Simulation summary

Formula  Symmetry  Case  Theory  Remark  Result
ZrVI6  P-31m  at 8 GPa  r²SCAN+D3(BJ)  not the ground state  volume per atom 29.3 Å³ per atom
Sc4RhIn  P4/mmm  -  DFT-r2SCAN  -  theoretical density 5.176 g/cm^3; mean nearest-neighbor separation 2.945 angstrom; lattice parameter along the a axis 3.312 angstrom; c 11.63 angstrom; Sc-site bond distance averaged over the first neighbor shell 3.167 angstrom
tetragonal germanium phosphide  -  -  r²SCAN+rVV10  -  ρλ figure of merit for basal-plane transport 7.986 10⁻¹⁶ Ω m²; ρ0 × λ (∥ c) 65.36 10⁻¹⁶ Ω m²
Al3NP2  P63mc  at 5 GPa  PET-OMAD-S (machine-learned potential)  -  volume per atom 16.1 Å³ per atom